Formula & Symmetry & Functional & Remark & Energy of the lowest plasmon for the best-conducting or the mean polarisation [eV] \\
\hline
Al3CuNb2 & P4332, cubic & r2SCAN, for the best-conducting or the mean polarisation & above a zero of ε1 at 0.75 eV that is too damped to count & 18.30 \\
Zn16Cu7Zr6 & Fm-3m, cubic & r2SCAN, for the best-conducting or the mean polarisation & above a zero of ε1 at 0.77 eV that is too damped to count & 14.76 \\
Pr3RuGe2 & Pnma & r2SCAN, for the best-conducting or the mean polarisation & above a zero of ε1 at 0.27 eV that is too damped to count & 14.00 \\
Cu3PtSr4 & Pmm2, orthorhombic & r2SCAN, for the best-conducting or the mean polarisation & - & 6.52 \\